When trigonal hafnium niobium nitride (HfNbN2) in P-3m1 (lattice parameters set to HfZrN2 values) is calculated with PBEsol, the density of states within about 0.2 eV of the Fermi level is 0.257 states/eV per atom.
When Y4In3GaSe2 in Pm is calculated with r2SCAN+SOC, the density of states within about 0.2 eV of the Fermi level is 0.214 states/eV per atom.